Computed values

- MnPd5 [Cmmm, #65]: r²SCAN total magnetic moment per atom 0.94 μ_B/atom
- F6MnSr [R-3m, #166]: RS-DDH total magnetic moment per atom 0.38 μ_B/atom
- Br6HOs [C2/m, #12], under 8 GPa: r2SCAN+D3(BJ) total magnetic moment per atom 0.00 μ_B/atom
- CoPtNi2 [F222]: HISS (remark: doubtful: the cell isn't fully relaxed) total magnetic moment per atom 1.06 μ_B/atom
- Ba2InO6Ru [Fm-3m, #225], under biaxial strain of +0.5% in the (111) plane: AM05 (remark: not the ground state) total magnetic moment per atom 0.30 μ_B/atom
- CuAl2-type iron digermanide: r²SCAN total magnetic moment per atom 0.56 μ_B/atom
- CrN3Sc2 [I4/mmm, #139]: r2SCAN+SOC (remark: not the ground state) total magnetic moment per atom 0.50 μ_B/atom
- MgRh3V2 [P4/mmm, #123], at the lattice parameters of MgTi2Rh3: r²SCAN total magnetic moment per atom 0.51 μ_B/atom